Calculations on ZrO2:Zn,Mo (6.25 and 6.25 cat%, respectively) in the monoclinic P21/c phase (fully relaxed, single Zr28Zn2Mo2O64 SQS) with PBEsol yield a direction-averaged clamped-strain static permittivity of 23.0, a lowest principal clamped static permittivity ε^S of 18.6, a median principal value of the static relative permittivity tensor, constant strain of 24.4 and a largest principal static relative permittivity ε^S of 26.0.
Calculations on the recoil ejection of Cu from the surface of initially clean Cu(111) surface with H at a coverage of 27.3 × 10¹⁴ cm⁻² (kick along the outward normal to the Cu atom, which has 9 Cu-Cu and 4 Cu-H bonds to the surface and lies 0.98 Å below the highest atom, 0.66 nm² cell at 0 K, one trajectory after a recoil of 6.027 eV, the departing fragment being the kicked atoms with any ligands that hung on them, less any that have broken away) with r2SCAN molecular dynamics (remark: may be off, as the trajectory didn't conserve energy well) yield a perpendicular kinetic energy of the ejecting fragment, t = 104.25 fs of 1.48 eV, a perpendicular kinetic energy of the ejecting fragment, t = 129.84 fs of 0.98 eV, a perpendicular kinetic energy of the ejecting fragment, t = 161.63 fs of 0.81 eV, a perpendicular kinetic energy of the ejecting fragment, t = 194.51 fs of 0.70 eV and a perpendicular kinetic energy of the ejecting fragment, t = 229.21 fs of 0.62 eV.